We ran PBEsol on r²SCAN geometries on glide on (01-12) with slip vector 1/3[20-2-1] in Al2O3 [R-3c] (interplanar spacing 1.35 Å at the slip plane) (remark: not checked against measurements) and found that its unstable stacking fault energy (relaxed only along the normal) is 4259 mJ/m².

When glide on (110) with slip vector 1/2[1-11] in AlNi [Pm-3m] (in-plane biaxial strain of −2% (negative = compressive)) is calculated with LDA on r²SCAN geometries (remark: not checked against measurements), the unstable stacking fault energy (also relaxed sideways) is 788 mJ/m².

We ran r2SCAN on glide on (111) with slip vector 1/2[1-10] in AsGa [F-43m] (shuffle-set slip, in-plane biaxial strain of +2% (positive = tensile)) (remark: not checked against measurements) and found that its unstable stacking fault energy (relaxed only along the normal) is 1374 mJ/m², its fraction of the slip at the energy's maximum (relaxed only along the normal) is 0.5 and its greatest restoring stress (relaxed only along the normal) is 11.27 GPa.

We ran r2SCAN on glide on (111) with slip vector 1/2[1-10] in InP [F-43m] (shuffle-type slip, both in-plane axes shortened by 2%) (remark: not checked against measurements) and found that its unstable stacking fault energy (also relaxed sideways) is 843 mJ/m² and its fraction of the slip at the energy's maximum (also relaxed sideways) is 0.5.

When slip by 1/6[11-2] on (111) in ZnS [F-43m] (in the glide set, under 3% tensile strain along the plane's normal, counting the work against that constant stress) is calculated with PBEsol on r²SCAN geometries (remark: not checked against measurements), the unstable stacking fault energy (relaxed only along the normal) is 701 mJ/m² and the fault energy after the whole slip (relaxed only along the normal) is 6.9 mJ/m².

When slip by [100] on (001) in SnO2 [P42/mnm] (between atomic planes 1.60 Å apart) is calculated with LDA on r²SCAN geometries (remark: not checked against measurements), the unstable stacking fault energy (also relaxed sideways) is 4381 mJ/m².

When glide on (110) with slip vector 1/2[1-11] in MoSi2 [I4/mmm] (glide-plane interlayer distance 2.33 Å, stretched 3% perpendicular to the slip plane, enthalpy at that constant normal stress) is calculated with LDA on r²SCAN geometries (remark: not checked against measurements), the unstable stacking fault energy (relaxed only along the normal) is 2111 mJ/m².

When glide on (10-10) with slip vector 1/3[-12-10] in GaN [P63mc] (slip plane between atomic planes 1.84 Å apart, n = 2×10²⁰ cm⁻³) is calculated with LDA on r²SCAN geometries (remark: not checked against measurements), the unstable stacking fault energy (relaxed only along the normal) is 2484 mJ/m².

We ran LDA on r²SCAN geometries on slip by [001] on (110) in CoAl [Pm-3m] (under 3% compressive strain along the plane's normal, counting the work against that constant stress) (remark: not checked against measurements) and found that its unstable stacking fault energy (relaxed only along the normal) is 2464 mJ/m².

When glide by [010] on the (101) slip plane of IrSi [Pnma] (interplanar spacing at the slip plane 1.69 Å, lattice parameters b < a < c) is calculated with LDA on r²SCAN geometries (remark: not checked against measurements), the unstable stacking fault energy (also relaxed sideways) is 1055 mJ/m².

When glide on (111) with slip vector 1/2[1-10] in C [Fd-3m] (on the shuffle plane, electron density ne = 2×10²⁰ /cm³ (free carriers)) is calculated with r2SCAN (remark: not checked against measurements), the unstable stacking fault energy (relaxed only along the normal) is 8948 mJ/m², the fraction of the slip at the energy's maximum (relaxed only along the normal) is 0.5 and the greatest restoring stress (relaxed only along the normal) is 128.81 GPa.

We ran r2SCAN on glide on (111) with slip vector 1/2[1-10] in CoSi2 [Fm-3m] (cut at d = 1.49 Å, in-plane biaxial strain ε∥ = −2% (tension positive)) (remark: not checked against measurements) and found that its unstable stacking fault energy (also relaxed sideways) is 1832 mJ/m² and its fraction of the slip at the energy's maximum (also relaxed sideways) is 0.5.

We ran RPBE on r²SCAN geometries on glide on (111) with slip vector 1/2[1-10] in Al [Fm-3m] (remark: not checked against measurements) and found that its unstable stacking fault energy (relaxed only along the normal) is 319 mJ/m².

When glide on (111) with slip vector 1/2[1-10] in BN [F-43m] (glide set) is calculated with HSE06 on r²SCAN geometries (remark: not checked against measurements; the true top may lie between two points), the unstable stacking fault energy (also relaxed sideways) is 3694 mJ/m².

When glide on (111) with slip vector 1/6[11-2] in Rh [Fm-3m] (2% in-plane biaxial tension (strain)) is calculated with r2SCAN (remark: not checked against measurements), the unstable stacking fault energy (relaxed only along the normal) is 482 mJ/m², the fraction of the slip at the energy's maximum (relaxed only along the normal) is 0.55, the greatest restoring stress (relaxed only along the normal) is 8.83 GPa and the fault energy after the whole slip (relaxed only along the normal) is 210 mJ/m².

We ran LDA on r²SCAN geometries on glide by [001] on the (110) slip plane of Mo [Im-3m] (remark: not checked against measurements) and found that its unstable stacking fault energy (relaxed only along the normal) is 2610 mJ/m².